DFT results

ZrIrP [F$\bar{4}$3m] / MN15-L / harmonic average of the effective mass of holes over crystal directions 0.331 mₑ
ordered Mo$_{0.75}$W$_{0.25}$O$_{3}$ [P1] / BEEF-vdW / harmonic average of the effective mass of holes over crystal directions 1.926 mₑ / alloy formation enthalpy from the P21/c parent compounds WO$_{3}$ and MoO$_{3}$ 3.929 meV per atom